Cd2SSe [P63mc, No. 186], on the lattice of Hg2SSe | PET-MAD-S 1.6 (machine-learned potential) (remark: without LO-TO splitting) | ω_max(Γ): 271 cm-1
LuScTa2O8 [P2, No. 3], +2.25% uniaxial strain along [001] | SevenNet-0 (machine-learned potential) | ΔE vs. the undeformed cell: 3.719 meV per atom | uniaxial normal stress (compression negative): 4.349 GPa
ScYAl2O6 [P-3m1, No. 164] | B3LYP | theoretical band gap: 6.16 eV
In3GaSe3S, 2D sheet, +1.5% biaxial strain in its plane | MS2 | E_vac − E_VBM: 6.08 eV